Simulation summary

LiMoO2(PO4) (space group P1) | DFT (r2SCAN) | ρ_calc 3.18 g/cm³ | E_compound − E_competing phases 38 meV atom⁻¹ | cohesive energy per atom 5.33 eV per atom
GaBN2 (space group I-42d) | hybrid DFT (HSE06) | total magnetic moment per atom 0.00 μB/atom
AuSSb (space group Pca2₁, #29) | hybrid DFT (HSE06) | calculated direct gap Eg^dir 0.91 eV
tetragonal dimolybdenum boride (space group I4/mcm, #140) | DFT (r2SCAN) | total magnetic moment per atom 0.00 μB/atom